Simulation summary

Compound; Space group; Case; Theory; Volume [Å³ per atom]
Pb4Fe3O8I; P4/mmm; under an applied pressure of 3 GPa; BEEF-vdW; 15.4
NbMo2Se2Te4; P3m1; -; rVV10; 25.9